First-principles data

crystal; symmetry; functional; result
Nb2SiC; P63/mmc, no. 194; DFT (r2SCAN); "logarithmic mean energy of the phonons that couple in r2SCAN 30.1 meV; London penetration depth without defects in r2SCAN 53 nm; coherence length without defects in r2SCAN 2099 nm; product of λ and the phonons' mean square energy in r2SCAN 624 meV²; depairing current density without defects 1.71 MA/cm²"
monoclinic Nb6C5; -; DFT (r2SCAN); "logarithmic mean energy of the phonons that couple in r2SCAN 33.4 meV; London penetration depth without defects in r2SCAN 66 nm; coherence length without defects in r2SCAN 110 nm; spread of the superconducting gap over the Fermi surface in r2SCAN 46 %; product of λ and the phonons' mean square energy in r2SCAN 1124 meV²"
AuCu3-type YSn3; -; DFT (r2SCAN); "logarithmic mean energy of the phonons that couple in r2SCAN 7.2 meV; London penetration depth without defects in r2SCAN 39 nm; coherence length without defects in r2SCAN 70 nm; spread of the superconducting gap over the Fermi surface in r2SCAN 14 %; product of λ and the phonons' mean square energy in r2SCAN 107 meV²"
Cu6Zn2Ge (copper zinc germanide); Cmcm, no. 63; DFT (r2SCAN); "logarithmic mean energy of the phonons that couple in r2SCAN 14.3 meV; product of λ and the phonons' mean square energy 97.3 meV²"
HfTaAlC; P63mc; DFT (r2SCAN); "logarithmic mean energy of the phonons that couple in r2SCAN 22.8 meV; product of λ and the phonons' mean square energy in r2SCAN 336 meV²"
Zr2InN; P63/mmc; DFT (r2SCAN); "logarithmic mean energy of the phonons that couple in r2SCAN 21.0 meV; London penetration depth without defects in r2SCAN 63 nm; coherence length without defects in r2SCAN 963 nm; product of λ and the phonons' mean square energy in r2SCAN 359 meV²"
ScHf6N8 (scandium hafnium nitride); Fm-3m, no. 225; DFT (r2SCAN); "logarithmic mean energy of the phonons that couple in r2SCAN 31.5 meV; London penetration depth without defects in r2SCAN 43 nm; coherence length without defects in r2SCAN 1729 nm; spread of the superconducting gap over the Fermi surface in r2SCAN 21 %; product of λ and the phonons' mean square energy in r2SCAN 833 meV²"
Lu2Ir3Si5 (lutetium iridium silicide); Ibam, no. 72; DFT (r2SCAN); "logarithmic mean energy of the phonons that couple in r2SCAN 15.2 meV; London penetration depth without defects in r2SCAN 94 nm; coherence length without defects in r2SCAN 192 nm; spread of the superconducting gap over the Fermi surface in r2SCAN 22 %; product of λ and the phonons' mean square energy in r2SCAN 285 meV²"
LaPt3Si (lanthanum platinum silicide); P4mm, no. 99; DFT (r2SCAN); "logarithmic mean energy of the phonons that couple in r2SCAN 11.6 meV; London penetration depth without defects in r2SCAN 56 nm; coherence length without defects in r2SCAN 259 nm; spread of the superconducting gap over the Fermi surface in r2SCAN 40 %; product of λ and the phonons' mean square energy in r2SCAN 171 meV²"
Cu5Zn2Ge (copper zinc germanide); Pm, no. 6; DFT (r2SCAN); "logarithmic mean energy of the phonons that couple in r2SCAN 14.5 meV; product of λ and the phonons' mean square energy 86.2 meV²"
IrGe (iridium germanide); Pnma, no. 62; DFT (r2SCAN); "logarithmic mean energy of the phonons that couple in r2SCAN 9.5 meV; London penetration depth without defects in r2SCAN 52 nm; coherence length without defects in r2SCAN 98 nm; spread of the superconducting gap over the Fermi surface in r2SCAN 65 %; product of λ and the phonons' mean square energy in r2SCAN 162 meV²"
Ni6SiAs; Cmcm; DFT (r2SCAN); "logarithmic mean energy of the phonons that couple in r2SCAN 13.4 meV; product of λ and the phonons' mean square energy in r2SCAN 96 meV²"
Y3GeSe2; Immm, no. 71; DFT (r2SCAN); "logarithmic mean energy of the phonons that couple in r2SCAN 17.6 meV; product of λ and the phonons' mean square energy in r2SCAN 85 meV²"
rock-salt zirconium nitride; Fm-3m, no. 225; DFT (r2SCAN); "logarithmic mean energy of the phonons that couple in r2SCAN 29.4 meV; London penetration depth without defects in r2SCAN 30 nm; coherence length without defects in r2SCAN 56 nm; spread of the superconducting gap over the Fermi surface in r2SCAN 46 %; product of λ and the phonons' mean square energy in r2SCAN 1221 meV²"
La5AsS4; I4/mmm, no. 139; DFT (r2SCAN); "logarithmic mean energy of the phonons that couple in r2SCAN 14.4 meV; product of λ and the phonons' mean square energy in r2SCAN 108 meV²"
ScBC; Cmcm, no. 63; DFT (r2SCAN); "logarithmic mean energy of the phonons that couple in r2SCAN 45.3 meV; product of λ and the phonons' mean square energy in r2SCAN 1097 meV²"